{"compound": "AlOs", "space_group": "Pm3̄m, No. 221", "system": "unsupported nanowire of diameter 0.57 nm with its axis along [111], made, modeled as a periodic Al₅Os₅ cell of 10 atoms", "method": "r²SCAN", "remark": "partly reconstructed from the ideal cut; magnetic here, unlike the bulk, perhaps spuriously; functionals differ widely on its moments", "DOS at E_F [states/(eV atom)]": 0.397}
{"compound": "diamond cubic elemental silicon", "space_group": "Fd3̄m, No. 227", "system": "Au_Si–Feᵢ pair, charge +1, spin 1, about Cs symmetry, nucleus: Si with 3 Si at 2.36 to 2.38 Å, 1 Au at 2.49 Å and 1 Fe at 2.57 Å, 2.57 Å from the atom with the most spin, mean of 2 alike", "method": "HSE06", "remark": "may be spin-contaminated; the isotropic part lacks core polarization", "²⁹Si A-tensor principal component of least magnitude [MHz]": 4.70, "middle principal silicon-29 HFC value by magnitude [MHz]": 12.3, "largest-magnitude principal value of the ²⁹Si hyperfine tensor [MHz]": 28.7}
{"compound": "the reaction HCOOH* → COOH* + H* on Rh(111) precovered with 1.9 (EtCp) per nm²", "system": "1.57 nm² cell", "method": "r2SCAN+rVV10//rev-vdW-DF2", "remark": "the same calculation in rev-vdW-DF2 missed its lab check on clean surfaces' barriers; the slab's lower magnetic state isn't used; the clean surface's cell may differ in width; the clean surface's value is doubtful", "change in apparent activation energy relative to the clean surface, both measured from the gas phase [eV]": 0.09}
{"compound": "dissociation of adsorbed AlCl₃ into adsorbed AlCl₂ and Cl on the Ti-covered, Al-terminated Al₃Ti(110) surface (17.9 Ti nm⁻²)", "system": "slab cell with a surface area of 1.4 nm²", "method": "optB88-vdW//rev-vdW-DF2", "remark": "the same calculation in rev-vdW-DF2 missed its lab check on clean surfaces' barriers; the surface itself rearranges; the program warned about an electronic state; an adsorbed state may be short-lived; it may split as it lands", "barrier height from the adsorbed reactant to the transition state [eV]": 0.08}
{"compound": "bare Ni(111)", "system": "ordered monolayer of the phosphonic acid C11H25O4P (R-PO(OH)2 → RPO3H* + ½ H2, R = 11-hydroxyundecyl), 4.81 molecules per nm², 1 per cell", "method": "rev-vdW-DF2", "remark": "not checked against measurements", "average reaction energy per adsorbate (uncoated surface and gas as reference, negative = favourable) [eV]": -2.42, "reaction energy per unit area relative to the uncoated surface and gas-phase molecules (negative = favorable) [eV/nm²]": -11.6, "work function of the bare surface [eV]": 5.36}
{"compound": "CCCHO(a) → HCO(a) + C2(a) on the iridium (100) surface", "method": "harmonic transition-state theory on rev-vdW-DF2", "remark": "this method missed its lab check on barriers", "log10(k_f/s⁻¹) at 200 °C": 4.4, "log10(k_f/s⁻¹) at 300 °C": 5.9, "log10(k_f/s⁻¹) at 400 °C": 7.0, "log₁₀(k_−1/s⁻¹), reverse step, per site with θ = 1 for each reacting adsorbate, T = 300 °C": 6.4}
{"compound": "C-type yttrium(III) oxide", "system": "Si_Y–v_O pair, net charge -3, at the Y lattice position having 6 O atoms 2.25 to 2.33 Å away", "method": "r²SCAN", "remark": "such values missed their lab check", "initial-state O 1s core-level binding energy shift relative to the pristine crystal for an atom 2.2 Å from the defect center [eV]": -0.15, "initial-state O 1s core-level binding energy shift relative to the pristine crystal for an atom 3.1 Å from the defect center [eV]": -1.26, "initial-state O 1s core-level binding energy shift relative to the pristine crystal for an atom 3.3 Å from the defect center [eV]": -1.53, "initial-state O 1s core-level binding energy shift relative to the pristine crystal for an atom 3.4 Å from the defect center [eV]": -1.53, "O 1s binding energy shift from the defect-free crystal in the initial-state approximation, for one atom 3.7 Å from the defect centre (lower value of 2 site types at this distance) [eV]": -0.62, "initial-state ΔE_B(O 1s) w.r.t. perfect crystal (avg. of 2 atoms at r = 3.7 Å from defect center, higher-valued of 2 site types at this r) [eV]": -0.56}
{"compound": "(0001) face of 4H-SiC with one OH bound to each top Si atom", "system": "reaction O-H* + SiH3(NiPr2) → O-SiH3* + HNiPr2 (first ligand exchange), in-plane supercell area 0.98 nm²", "method": "ωB97M-V//r2SCAN+rVV10", "remark": "not checked against measurements; includes a rearrangement after desorption; on the hexagonally stacked one of this polytype's two terraces; the by-product is still bonded", "desorption energy E_des (gaseous product) [eV]": -0.25}
{"compound": "Ge-Ge bond of the germanium cluster model Ge(OH)₃-GeH₃ undergoing oxidation by H₂O₂ plus HF in aqueous solution", "system": "microsolvated by 3 additional waters, 1 M etchant with its components preassociated, oxidation via a stepwise route", "method": "LC-ωPBE-D3(BJ)/SMD//B3LYP-D4", "remark": "this method missed its lab check", "ΔG_RC relative to isolated reactants (T = 25 °C) [kJ mol⁻¹]": 15.3, "G(TS1) − G(separated reactants), Ge-O forms, Ge-Ge breaks, 2 H transfers, 25 °C [kJ mol⁻¹]": 97.2, "ΔG(intermediate) vs. separated reactants (bond broken, site left vacant, 25 °C) [kJ mol⁻¹]": 77.3, "Gibbs energy of the second transition state relative to the separated reactants (Ge-O forms, O-O breaks and 3 H transfers, 25 °C) [kJ/mol]": 166.8, "Gibbs free energy of the product complex relative to the separated reactants at 25 °C [kJ mol⁻¹]": -360.0}
{"compound": "single Cs atom on freestanding monolayer 1H-MoTe₂ with a V_Mo defect", "method": "rev-vdW-DF2 on r2SCAN+rVV10 geometries", "remark": "not checked against measurements; assumes that the spin changes freely", "trans-sheet penetration energy barrier measured from the as-landed position [eV]": 4.01}
{"compound": "am-Al₂O₃ with a surface OH concentration of 7.2 per nm²", "system": "surface Al atom (bonded to 5 O, and to N of the adsorbate; 1.9 Å below the adsorbate-free surface's top heavy atom) beside intact adsorbed EtNH2, surface coverage 0.90 nm⁻²", "method": "HSE06 ΔSCF on r2SCAN+rVV10 geometries", "remark": "one small patch, and a learned potential made the glass; the surface is metastable, as it has a lower form; its calibration, in a metal, may not carry over", "E_B(Al 2p3/2) (adsorbate-free surface E_vac = 0, calibrated to one experimental line) [eV]": 79.68}
{"compound": "bixbyite indium sesquioxide", "space_group": "Ia3̄, No. 206", "system": "Zr_In–Fᵢ pair, charge +1, spin 1/2, on the In site with 6 O at a mean 2.19 Å, about C1 symmetry, nucleus: Zr with 6 O at 2.08 to 2.19 Å and 1 F at 2.09 Å, part of the defect, 2.14 Å from the atom with the most spin", "method": "DD-PBE0 on HSE06 geometries", "remark": "a lower, rearranged state exists; the isotropic part is numerically unsure by about 3 MHz; the isotropic part lacks core polarization", "⁹¹Zr Fermi contact term A_iso [MHz]": 8.71}